DFT results

With r2SCAN+rVV10, we obtain for SrAuZn (Pnma, No. 62) a hyperbolic window width ΔE of 0.00 eV, a C* of 6, a color coordinate L* of 79, a color coordinate a* of 0.00, a b* of -6 and a minimum ħω_p over polarizations of 3.71 eV. Calculations on BaPb₃Cl₈ (I4/mmm, No. 139) with r2SCAN+rVV10 yield an atomic volume of 29 Å³ per atom. Calculations on BaHf₂SnO₆ (R3m, No. 160) with r2SCAN+rVV10 yield an E_f of -3.2 eV per atom. Calculations on CsNbMoN4 (P63) with r2SCAN meta-GGA yield an E_f of -0.7 eV per atom. Calculations on CsAgTe (P4/nmm, No. 129) with r2SCAN+rVV10 yield a net magnetic moment μ of 0.0 Bohr magnetons per atom. With r2SCAN meta-GGA, we obtain for Sr(SH)2 (R-3m) a net magnetic moment μ of 0.0 Bohr magnetons per atom. With r2SCAN+rVV10, we obtain for InRhF₆ (R-3, No. 148) a crystallographic density Dx of 5.45 g/cm3, a formation energy with respect to competing phases of 24 meV atom⁻¹ and an energy of cohesion of 4.04 eV per atom. Calculations on skutterudite RhAs₃ with r2SCAN+rVV10 yield a principal component of the electric field gradient at the arsenic nucleus of -14.09 10²¹ V/m², an EFG asymmetry parameter η at As of 0.65, a ⁷⁵As NQR frequency of 56.57 MHz and a ⁷⁵As quadrupolar coupling constant CQ of 105.98 MHz. Calculations on Na₂PdCl₄ (P4/m, No. 83) with r2SCAN, of the electrons alone, at long wavelengths yield an optical refractive index of 1.710 and a n_max − n_min of 0.190. With r2SCAN+rVV10, we obtain for MgInBr3 (Cmcm) an E_f of -1.3 eV per atom. With r2SCAN meta-GGA, we obtain for Na2SrZnSb2 (Pmc21) an atomic volume of 28 Å³ per atom. With r2SCAN meta-GGA, we obtain for NbO(AsO₄) (P4/n, No. 85) an ε_inf of 4.07, a lowest optical phonon frequency at Γ of 95 1/cm and a maximum zone-center phonon frequency with LO-TO splitting of 1019 1/cm.